formula & space group & functional & intraband plasma frequency [eV] & root-mean-square Fermi velocity [×10⁵ m/s] & λ × ρ0 [×10⁻¹⁶ Ω m²] & lowest plasma frequency ωp [eV] & plasma frequency along the direction where it is highest [eV] & ρλ along the most favorable axis [×10⁻¹⁶ Ω m²] \\
\hline
LaMgCu2 & Pmmn & r²SCAN & 3.85 & 3.89 & 14.4 & 3.01 & 4.32 & 12.4 \\
Rh4IrPt3 & C2/m & r²SCAN & 6.54 & 4.18 & 5.26 & 6.37 & 6.64 & 5.04 \\
Zr₃SiO & Cmcm, no. 63 & r²SCAN & 3.01 & 4.23 & 25.6 & 1.93 & 3.68 & 19.6 \\
CaScSb & I4/mmm & r2SCAN+rVV10 & 2.41 & 3.57 & 32.9 & 1.18 & 2.83 & 24.6 \\